DFT results

Formula  Symmetry  Functional  Average Pb-site bond length (4 nearest neighbors) [Å]
As3 Ge2 P1 Pb2  C2  DFT-PBEsol  2.985
silver lead aluminum telluride AgPbAlTe$_{3}$  Cm  hybrid DFT (HSE06)  3.158